First-principles data

crystal & symmetry & method & energy of mixing from Ag2ZnGeSe4 and Cu2ZnGeSe4 in the I-42m structure [meV/atom] \\
\hline
monoclinic Zn$_2$AgCu$_3$Ge$_2$Se$_8$ & C2, No. 5 & PBEsol & 5.230 \\